Simulation summary

Crystal  System  Functional  Remark  ΔG°(25 °C) [kJ/mol]
aqueous conversion of [Hg(NO3)2(H2O)4] (distorted octahedral, singlet, ligand bound by 2 O) to [Hg(NO3)2(H2O)2] (seesaw, singlet, ligand bound by 2 O)  balanced by liquid water; ligand, in any protonation state: nitrate  r2SCAN-D4/SMD//B3LYP-D4 with no outer waters  not checked against measurements  -9.3
the aqueous conversion of [Sb(C4H4O6)(OH)4]⁻ (octahedral, singlet, ligand bound by 1 alcohol O and 1 carboxyl O, protonated at alcohol O and carboxyl O) to [Sb(C4H3O6)(OH)3]⁻ (octahedral, singlet, ligand bound by 1 alcohol O and 2 carboxyl O, protonated at alcohol O)  balanced by liquid water; ligand, in any protonation state: L-tartrate  LC-ωPBE-D3(BJ)/SMD//B3LYP-D4 with no outer waters  not checked against measurements  -4.1
aqueous conversion of [Mg(C2O4)(OH)(H2O)3]⁻ (octahedral, singlet, ligand bound by 2 carboxyl O) to [Mg(C2O4)(OH)(H2O)]⁻ (tetrahedral, singlet, ligand bound by 2 carboxyl O)  balanced by liquid water; ligand, in any protonation state: oxalate  ωB97M-V/SMD//B3LYP-D4 with no outer waters  not checked against measurements  10.9
aqueous conversion of [Pb(HSO4)(H2O)5]⁺ (roughly octahedral, singlet, ligand bound by 1 sulfuryl O, protonated at sulfuryl O) to [Pb(HSO4)(H2O)3]⁺ (seesaw, singlet, ligand bound by 1 sulfuryl O, protonated at sulfuryl O)  balanced by liquid water; ligand, in any protonation state: sulfate  r2SCAN-D4/SMD//B3LYP-D4 with no outer waters  not checked against measurements  -4.1
aqueous conversion of [HgBr(H2O)4]⁺ (distorted square pyramidal, singlet) to [HgBr(H2O)3]⁺ (tetrahedral, singlet)  stoichiometry completed with H₂O(l)  ωB97M-V/SMD//B3LYP-D4 with no outer waters  not checked against measurements  1.7
the aqueous conversion of [Ir(C3H2O4)(H2O)4]⁺ (octahedral, singlet, ligand bound by 2 carboxyl O) to [Ir(C3H3O4)(OH)(H2O)4]⁺ (octahedral, singlet, ligand bound by 1 carboxyl O, protonated at carboxyl O)  balanced by liquid water; ligand, in any protonation state: malonate  PBE0-D3(BJ)/SMD//B3LYP-D4 with no outer waters  not checked against measurements  28.0
aqueous conversion of [TaO(C5H7O2)2(OH)] (distorted octahedral, singlet, ligand bound by 4 carbonyl O) to [TaO(C5H7O2)(C5H8O2)(OH)2] (octahedral, singlet, ligand bound by 3 carbonyl O, protonated at carbonyl O)  balanced by liquid water; ligand, in any protonation state: acetylacetonate  ωB97M-V/SMD//B3LYP-D4 with no outer waters  not checked against measurements  26.2
aqueous conversion of [TiCl2(OH)2(H2O)2]⁻ (distorted octahedral, doublet) to [TiCl2(OH)2(H2O)]⁻ (trigonal bipyramidal, doublet)  stoichiometry completed with H₂O(l)  LC-ωPBE-D3(BJ)/SMD//B3LYP-D4 with no outer waters  not checked against measurements  -4.1
the aqueous conversion of [Mn(H2PO4)(H2O)5]²⁺ (octahedral, quintet, ligand bound by 1 phosphoryl O, protonated at phosphoryl O ×2) to [Mn(H3PO4)(OH)(H2O)4]²⁺ (octahedral, quintet, ligand bound by 1 phosphoryl O, protonated at phosphoryl O ×3)  balanced by liquid water; ligand, in any protonation state: phosphate  r2SCAN-D4/SMD//B3LYP-D4 with no outer waters  not checked against measurements  0.2
aqueous conversion of [Ru(C2H3O2)2(OH)(H2O)3] (octahedral, doublet, ligand bound by 2 carboxyl O) to [Ru(C2H3O2)2(OH)(H2O)2] (octahedral, doublet, ligand bound by 3 carboxyl O)  balanced by liquid water; ligand, in any protonation state: acetate  ωB97M-V/SMD//B3LYP-D4 with no outer waters  not checked against measurements  17.5
the aqueous conversion of [Ba(OH)(H2O)7]⁺ (dodecahedral, singlet) to [Ba(OH)(H2O)6]⁺ (pentagonal bipyramidal, singlet)  balanced by liquid water  ωB97M-V/SMD//B3LYP-D4 with no outer waters  not checked against measurements  8.0
the aqueous conversion of [Te(H3SiO4)(OH)3] (seesaw, singlet, ligand bound by 1 O, protonated at O ×3) to [TeO(H3SiO4)(OH)(H2O)2] (square pyramidal, singlet, ligand bound by 1 O, protonated at O ×3)  balanced by liquid water; ligand, in any protonation state: silicate  ωB97M-V/SMD//B3LYP-D4 with no outer waters  not checked against measurements  17.0
aqueous conversion of [Ti(C3H2O4)2(OH)2]²⁻ (octahedral, singlet, ligand bound by 4 carboxyl O) to [TiO(C3H2O4)2]²⁻ (square pyramidal, singlet, ligand bound by 4 carboxyl O)  balanced by liquid water; ligand, in any protonation state: malonate  r2SCAN-D4/SMD//B3LYP-D4 with no outer waters  not checked against measurements  10.0
aqueous conversion of [In(C3H4N2)3(H2O)3]³⁺ (octahedral, singlet, ligand bound by 3 ring N, protonated at ring N ×3) to [In(C3H4N2)3(H2O)2]³⁺ (trigonal bipyramidal, singlet, ligand bound by 3 ring N, protonated at ring N ×3)  balanced by liquid water; ligand, in any protonation state: imidazole  LC-ωPBE-D3(BJ)/SMD//B3LYP-D4 with no outer waters  not checked against measurements  12.9
aqueous conversion of [ReO3(C4H5O6)(H2O)] (distorted octahedral, singlet, ligand bound by 1 alcohol O and 1 carboxyl O, protonated at alcohol O and carboxyl O ×2) to [ReO3(C4H5O6)] (trigonal bipyramidal, singlet, ligand bound by 1 alcohol O and 1 alcohol OH, protonated at carboxyl O ×2 and coordinated alcohol O)  balanced by liquid water; ligand, in any protonation state: L-tartrate  ωB97M-V/SMD//B3LYP-D4 with no outer waters  not checked against measurements  -9.1
aqueous conversion of [V(C2O4)(H2O)4]⁺ (octahedral, triplet, ligand bound by 2 carboxyl O) to [V(C2O4)(H2O)5]⁺ (capped trigonal prismatic, triplet, ligand bound by 2 carboxyl O)  balanced by liquid water; ligand, in any protonation state: oxalate  LC-ωPBE-D3(BJ)/SMD//B3LYP-D4 with no outer waters  not checked against measurements  24.0
aqueous conversion of [Cu(C10H8N2)(H2O)4]²⁺ (octahedral, doublet, ligand bound by 2 ring N) to [Cu(C10H8N2)(H2O)2]²⁺ (square planar, doublet, ligand bound by 2 ring N)  balanced by liquid water; ligand, in any protonation state: 2,2′-bipyridine  PBE0-D3(BJ)/SMD//B3LYP-D4 with no outer waters  not checked against measurements  16.2
the aqueous conversion of [WF2(OH)3(H2O)]⁻ (octahedral, triplet) to [WF2(OH)3]⁻ (trigonal bipyramidal, triplet)  balanced by liquid water  LC-ωPBE-D3(BJ)/SMD//B3LYP-D4 with no outer waters  not checked against measurements  -2.2
aqueous conversion of [CeF3(OH)(H2O)3] (pentagonal bipyramidal, singlet) to [CeF3(OH)(H2O)2] (octahedral, singlet)  stoichiometry completed with H₂O(l)  r2SCAN-D4/SMD//B3LYP-D4 with no outer waters  not checked against measurements  -1.3
aqueous conversion of [Bi(C6H4O2)(OH)(H2O)2] (roughly square pyramidal, singlet, ligand bound by 2 phenolic O) to [Bi(C6H4O2)(OH)(H2O)] (seesaw, singlet, ligand bound by 2 phenolic O)  balanced by liquid water; ligand, in any protonation state: catecholate  r2SCAN-D4/SMD//B3LYP-D4 with no outer waters  not checked against measurements  -4.2
aqueous conversion of [Ge(C4H5O5)(OH)3] (tetrahedral, singlet, ligand bound by 1 alcohol O, protonated at carboxyl O ×2) to [Ge(C4H4O5)(OH)2(H2O)2] (octahedral, singlet, ligand bound by 1 alcohol O and 1 carboxyl O, protonated at carboxyl O)  balanced by liquid water; ligand, in any protonation state: L-malate  ωB97M-V/SMD//B3LYP-D4 with no outer waters  not checked against measurements  19.4
aqueous conversion of [Y(NO3)(OH)(H2O)5]⁺ (dodecahedral, singlet, ligand bound by 2 O) to [Y(NO3)(OH)(H2O)7]⁺ (capped square antiprismatic, singlet, ligand bound by 1 O)  balanced by liquid water; ligand, in any protonation state: nitrate  ωB97M-V/SMD//B3LYP-D4 with 12 explicit outer waters and a learned potential's vibrations  not checked against measurements; unsure by about 10 kJ/mol  33.0
aqueous conversion of [Zn(C3H4N2)2(OH)(H2O)]⁺ (distorted tetrahedral, singlet, ligand bound by 2 ring N, protonated at ring N ×2) to [Zn(C3H4N2)2(OH)(H2O)2]⁺ (trigonal bipyramidal, singlet, ligand bound by 2 ring N, protonated at ring N ×2)  balanced by liquid water; ligand, in any protonation state: imidazole  LC-ωPBE-D3(BJ)/SMD//B3LYP-D4 with no outer waters  not checked against measurements  18.4
aqueous conversion of [Sr(NO3)(OH)(H2O)6] (distorted dodecahedral, singlet, ligand bound by 1 O) to [Sr(NO3)(OH)(H2O)4] (capped octahedral, singlet, ligand bound by 2 O)  balanced by liquid water; ligand, in any protonation state: nitrate  r2SCAN-D4/SMD//B3LYP-D4 with no outer waters  not checked against measurements  -4.2
aqueous conversion of [Ge(C4H4O5)(OH)3]⁻ (trigonal bipyramidal, singlet, ligand bound by 1 alcohol O and 1 carboxyl O, protonated at carboxyl O) to [Ge(C4H3O5)(OH)2]⁻ (square pyramidal, singlet, ligand bound by 1 alcohol O and 2 carboxyl O)  balanced by liquid water; ligand, in any protonation state: L-malate  LC-ωPBE-D3(BJ)/SMD//B3LYP-D4 with no outer waters  not checked against measurements  15.2
aqueous conversion of [Hf(H3SiO4)2(OH)3(H2O)]⁻ (octahedral, singlet, ligand bound by 2 O, protonated at O ×6) to [Hf(H3SiO4)2(OH)3]⁻ (trigonal bipyramidal, singlet, ligand bound by 2 O, protonated at O ×6)  balanced by liquid water; ligand, in any protonation state: silicate  r2SCAN-D4/SMD//B3LYP-D4 with no outer waters  not checked against measurements  19.6
the aqueous conversion of [Mn(C3H2O4)(H2O)4]⁺ (octahedral, quintet, ligand bound by 2 carboxyl O) to [Mn(C3H3O4)(OH)(H2O)4]⁺ (octahedral, quintet, ligand bound by 1 carboxyl O, protonated at carboxyl O)  balanced by liquid water; ligand, in any protonation state: malonate  r2SCAN-D4/SMD//B3LYP-D4 with no outer waters  not checked against measurements  25.2
aqueous conversion of [Hf(C2O4)(OH)(H2O)4]⁺ (capped trigonal prismatic, singlet, ligand bound by 2 carboxyl O) to [Hf(C2O4)(OH)(H2O)5]⁺ (dodecahedral, singlet, ligand bound by 2 carboxyl O)  balanced by liquid water; ligand, in any protonation state: oxalate  ωB97M-V/SMD//B3LYP-D4 with 12 explicit outer waters and a learned potential's vibrations  not checked against measurements; unsure by about 10 kJ/mol  19.0
aqueous conversion of [As(C2H4NO2)2(OH)] (seesaw, singlet, ligand bound by 2 amine N and 1 carboxyl O) to [AsO(C2H4NO2)(C2H5NO2)] (seesaw, singlet, ligand bound by 1 amine N and 2 carboxyl O, protonated at amine N)  balanced by liquid water; ligand, in any protonation state: glycinate  LC-ωPBE-D3(BJ)/SMD//B3LYP-D4 with no outer waters  not checked against measurements  -6.6
aqueous conversion of [Bi(C2H7O7P2)(H2O)7]²⁺ (square antiprismatic, singlet, ligand bound by 1 phosphoryl O, protonated at alcohol O and phosphoryl O ×3) to [Bi(C2H7O7P2)(H2O)6]²⁺ (square antiprismatic, singlet, ligand bound by 2 phosphoryl O, protonated at alcohol O and phosphoryl O ×3)  balanced by liquid water; ligand, in any protonation state: 1-hydroxyethane-1,1-diphosphonate  ωB97M-V/SMD//B3LYP-D4 with 12 explicit outer waters and a learned potential's vibrations  not checked against measurements; unsure by about 10 kJ/mol  5.0
aqueous conversion of [Cr(C2H5O7P2)(H2O)4] (octahedral, quartet, ligand bound by 2 phosphoryl O, protonated at alcohol O and phosphoryl O) to [Cr(C2H6O7P2)(OH)(H2O)3] (octahedral, quartet, ligand bound by 2 phosphoryl O, protonated at alcohol O and phosphoryl O ×2)  balanced by liquid water; ligand, in any protonation state: 1-hydroxyethane-1,1-diphosphonate  ωB97M-V/SMD//B3LYP-D4 with 12 explicit outer waters and a learned potential's vibrations  not checked against measurements; unsure by about 10 kJ/mol  12.0
aqueous conversion of [Hg(C3H2O4)(OH)(H2O)]⁻ (T-shaped, singlet, ligand bound by 1 carboxyl O) to [Hg(C3H3O4)(OH)2]⁻ (T-shaped, singlet, ligand bound by 1 carboxyl O, protonated at carboxyl O)  balanced by liquid water; ligand, in any protonation state: malonate  ωB97M-V/SMD//B3LYP-D4 with no outer waters  not checked against measurements  12.1